First-principles data

Crystal & Space group & Case & Functional & Remark & Result \\
\hline
yttrium scandium indium nitride Y$_2$Sc$_3$InN$_6$ & Pmmm, orthorhombic & Si$_\text{In}$ defect, 1 in 4 & vdW-DF3-opt1 & doubtful: it includes the strain energy of another functional's geometry & substitutional energy -0.73 eV \\
HgZn2Te3 & Cc & In substituting for Zn (site 2 of 2), 1 in 12 & HSE & - & calculated widest gap in the density of states around E$_F$ 1.091 eV; calculated electronic gap between occupied and empty levels 0.000 eV \\
sodium chromium fluoride NaCrF$_6$ & Fm$\bar{3}$m, cubic & (001)-oriented surface, 12.2 Å film & HSE & doubtful & calculated bandgap 2.35 eV \\
Ga$_3$Al$_3$B$_2$P$_8$ & R3m, rhombohedral & Se$_\text{P}$ defect (site 1 of 8), 1 in 24 & DFT-LDA & doubtful: it includes the strain energy of another functional's geometry & substitutional energy 0.38 eV \\
intermetallic Co$_3$Cu & P4/mmm, tetragonal & - & GGA-PBEsol & - & min. optical phonon freq. at Γ (imag. as negative) 149.7 1/cm \\
beta′-Mg$_9$Si$_5$ & - & Hf$_\text{Mg}$ defect (11-fold site), 1 in 18 & mBEEF & - & DOS near E$_F$ (about ±0.4 eV) 0.235 states/eV per atom \\
Nb$_4$AsP$_3$ & Cm, monoclinic & Te$_\text{As}$ defect (site 1 of 2), 1 in 4 & HSE & doubtful: it includes the strain energy of another functional's geometry & substitutional energy 1.51 eV \\
RuI3 & P-31m & sheet, 2 layers & rVV10 & - & DOS near E$_F$ (about ±0.2 eV) 1.122 states/eV per atom; maximum site-projected spin moment 0.000 μ_B \\
intermetallic LiZrNiIn & F$\bar{4}$3m, cubic & In$_\text{Ni}^{×}$ defect, 32-atom cell, from the pure elements & MACE-MPA-0 (machine-learned potential) & - & formation enthalpy 1.40 eV \\
intermetallic Mg$_8$YAg$_4$ & C2/m, monoclinic & Va$_\text{Mg}^{×}$ defect (14-fold site), 26-atom cell, from the pure elements & SevenNet-0 (machine-learned potential) & - & formation enthalpy 0.83 eV \\
yttrium iridium platinum silicide YIrPtSi$_2$ & P4/nmm, tetragonal & (100)-oriented surface, 8.2 Å film & GGA-PBEsol & - & work function 4.47 eV \\
potassium chromium osmium oxide KCrOsO$_6$ & P312, trigonal & (11$\bar{2}$0)-oriented surface, 5.1 Å film & r²SCAN & not the ground state & mean distance to the closest neighbouring atom 1.842 Å; geometric slab thickness excluding atomic radii 6.098 Å; shortest interatomic contact 1.573 Å \\
mercury zinc sulfide Hg$_5$ZnS$_6$ & P3m1, trigonal & - & PBEsol0 & - & calculated widest gap in the density of states around E$_F$ 1.163 eV; calculated electronic gap between occupied and empty levels 1.163 eV \\
zirconium titanium nitride ZrTi$_2$N$_3$ & P$\bar{3}$m1, trigonal & C$_\text{N}$ defect (site 4 of 4), 1 in 24 & HSE & - & DOS near E$_F$ (about ±0.4 eV) 0.299 states/eV per atom \\
Y5ScN6 & C2/m & Hf substituting for Y (site 3 of 3), 1 in 15 & rVV10 & doubtful: it includes the strain energy of another functional's geometry & substitutional energy -0.71 eV \\
intermetallic YTiIr$_2$Al & I$\bar{4}$m2, tetragonal & - & HSE & doubtful: it includes the strain energy of another functional's geometry & formation energy from the elements -1.01 eV per atom \\
Ca$_2$ZnNAs (010) & P2$_1$/m, monoclinic & 3.8 Å film & N12 & doubtful: it includes the strain energy of another functional's geometry & surface energy per unit area 0.78 J/m^2 \\
intermetallic Co$_4$Pt$_2$Cu & R$\bar{3}$m, rhombohedral & - & GGA-PBEsol & - & transverse elastic wave velocity in the polycrystal 2.898 km s⁻¹; elastic Debye temperature θ$_D$ 417.8 K \\
intermetallic YInBi$_2$ (110) & P4/mmm, tetragonal & 8.8 Å film & WC & doubtful & DOS near E$_F$ (about ±0.2 eV) 0.519 states/eV per atom \\
yttrium indium iodide YInI$_6$ & C2, monoclinic & - & PET-OMAD-S+D3(BJ) (machine-learned potential) & - & polycrystalline shear modulus in the Voigt-Reuss-Hill approximation 9.77 GPa; modulus of elasticity (Hill average) 24.64 GPa; Poisson's ratio (Hill) 0.261 \\
In$_4$AlN$_3$P$_2$ (11$\bar{2}$0) & R3m, rhombohedral & 3.7 Å film & r2SCAN+rVV10 & - & surface energy per unit area 0.55 J/m^2 \\
Ca3InN3 & P63/m & - & r²SCAN & - & calculated bandgap 0.90 eV \\
Heusler NbCo$_2$Al & Fm$\bar{3}$m, cubic & Cu$_\text{Co}$ defect, 12.5% Cu & r²SCAN & - & lattice constant a 5.957 Å; mean dopant–neighbour distance over the 8 closest atoms 2.593 Å; volume change per atom 1.089 % \\
intermetallic Ti$_7$Mn$_2$ & C2/m, monoclinic & - & GGA-PBEsol & - & volume per atom 14.9 Å^3/atom \\